First-principles data

4H-silicon carbide, fluorine–oxygen defect pair (F$_{\mathrm{C}}$–O$_{\mathrm{i}}$), 4H polytype, charge 0, spin 1/2, on the quasi-cubic site of C, about Cs symmetry, nucleus: Si with 1 F at 1.77 Å and 3 C at 1.84 to 1.85 Å, with the most spin, mean of 2 alike / PBEsol on HSE06 geometries (remark: probably depends on the cell's size; the isotropic part lacks core polarization) / isotropic ²⁹Si hyperfine coupling a: -41.8 MHz / axial ²⁹Si hyperfine coupling b (A∥ = a + 2b): -17.9 MHz